Formula & System & Method & Remark & Result \\
\hline
the reaction AlCl3* → AlCl2* + Cl* on Al-terminated Al3Ti(110) & - & harmonic transition-state theory on optB88-vdW//rev-vdW-DF2 & the same calculation in rev-vdW-DF2 missed its lab check on barriers & log10 of the forward rate coefficient in s⁻¹ at 200 °C 10.1; log10 of the forward rate coefficient in s⁻¹ at 300 °C 10.6; log10 of the forward rate coefficient in s⁻¹ at 400 °C 10.9; log10 of the backward rate constant in site⁻¹ s⁻¹ at 300 °C and unit coverages 11.9; log10 γ at 300 °C, γ = reaction probability per gas-surface collision 0.0 \\
Sn adatom on porous free-standing graphene lacking one six-atom ring, the 6 dangling-bond edge atoms each capped by one F & at the transition state for passing through & r²SCAN+rVV10 & the highest hop lies on one face, not in the crossing & atom-to-midplane distance of the sheet 1.76 angstrom; Bader partial charge of tin 1.27 e; Sn magnetic moment (Hirshfeld) 0.00 Bohr magnetons; total spin moment of the cell 0 Bohr magnetons; shortest Sn-C distance 2.16 angstrom; shortest Sn-F distance 2.19 angstrom \\